Computed values

formula; system; method; remark; standard Gibbs energy change at 25 °C [kJ/mol]
the aqueous conversion of [Co(C4H5NO4)(H2O)3] (octahedral, quartet, ligand bound by 1 amine N and 2 carboxyl O) to [Co(C4H5NO4)(H2O)2] (square pyramidal, quartet, ligand bound by 1 amine N and 2 carboxyl O); "balanced by liquid water; ligand, in any protonation state: L-aspartate"; r2SCAN-D4/SMD//B3LYP-D4 with no outer waters; not checked against measurements; 19.4
the aqueous conversion of [Ce(C9H6NO)(H2O)6]²⁺ (square antiprismatic, doublet, ligand bound by 1 phenolic O and 1 ring N) to [Ce(C9H6NO)(H2O)8]²⁺ (tricapped trigonal prismatic, doublet, ligand bound by 1 phenolic O); "balanced by liquid water; ligand, in any protonation state: 8-hydroxyquinolinate"; r2SCAN-D4/SMD//B3LYP-D4 with no outer waters; "not checked against measurements; Ce's f orbital was held fixed, which can move it by several kJ/mol"; 14.0
aqueous conversion of [Bi(C2H4NO2)(OH)(H2O)4]⁺ (capped trigonal prismatic, singlet, ligand bound by 1 amine N and 1 carboxyl O) to [Bi(C2H4NO2)(OH)(H2O)2]⁺ (square pyramidal, singlet, ligand bound by 1 amine N and 1 carboxyl O); "balanced by liquid water; ligand, in any protonation state: glycinate"; ωB97M-V/SMD//B3LYP-D4 with 12 explicit outer waters and a learned potential's vibrations; "not checked against measurements; unsure by about 10 kJ/mol"; 1.0
the aqueous conversion of [Hf(C2H3O2)(OH)2(H2O)4]⁺ (distorted dodecahedral, singlet, ligand bound by 2 carboxyl O) to [Hf(C2H3O2)(OH)2(H2O)2]⁺ (octahedral, singlet, ligand bound by 2 carboxyl O); "balanced by liquid water; ligand, in any protonation state: acetate"; ωB97M-V/SMD//B3LYP-D4 with no outer waters; not checked against measurements; 5.2
aqueous conversion of [Mn(SO4)(H2O)5]⁺ (octahedral, quintet, ligand bound by 1 sulfuryl O) to [Mn(HSO4)(OH)(H2O)4]⁺ (octahedral, quintet, ligand bound by 1 sulfuryl O, protonated at sulfuryl O); "balanced by liquid water; ligand, in any protonation state: sulfate"; PBE0-D3(BJ)/SMD//B3LYP-D4 with no outer waters; not checked against measurements; 2.9
aqueous conversion of [Y(C3H3O4)(H2O)7]²⁺ (square antiprismatic, singlet, ligand bound by 1 carboxyl O, protonated at carboxyl O) to [Y(C3H3O4)(H2O)8]²⁺ (tricapped trigonal prismatic, singlet, ligand bound by 1 carboxyl O, protonated at carboxyl O); "balanced by liquid water; ligand, in any protonation state: malonate"; PBE0-D3(BJ)/SMD//B3LYP-D4 with no outer waters; not checked against measurements; 25.9
the aqueous conversion of [TeO(HO2)(OH)2]⁻ (seesaw, singlet, ligand bound by 1 O, protonated at O) to [TeO2(HO2)]⁻ (trigonal pyramidal, singlet, ligand bound by 1 O, protonated at O); "balanced by liquid water; ligand, in any protonation state: peroxide"; r2SCAN-D4/SMD//B3LYP-D4 with no outer waters; not checked against measurements; 11.2
aqueous conversion of [Bi(C2H3N3)2(H2O)6]³⁺ (square antiprismatic, singlet, ligand bound by 2 ring N, protonated at ring N ×2) to [Bi(C2H3N3)2(H2O)5]³⁺ (pentagonal bipyramidal, singlet, ligand bound by 2 ring N, protonated at ring N ×2); "balanced by liquid water; ligand, in any protonation state: 1,2,4-triazole"; LC-ωPBE-D3(BJ)/SMD//B3LYP-D4 with no outer waters; not checked against measurements; 1.7